At the DFT-r2SCAN level, a (010)-oriented monoclinic LuSb₃O₆ surface in Pc, monoclinic shows a γ_surf of 0.11 J/m².
At the r2SCAN+rVV10 level, a (001)-oriented triclinic Ir₄Ge₃As₂Se₃ surface in P1, triclinic (remark: may be polar) shows a γ_surf of 1.42 J/m².